At the r2SCAN+rVV10 level, C2H7IN6 in Pna21, #33 shows a mh* along c of 1.1 m_e and a hole eff. mass (a direction) of 35 m_e. At the r²SCAN level, YCoC2 in Amm2, #38 shows a B0 of 179 GPa.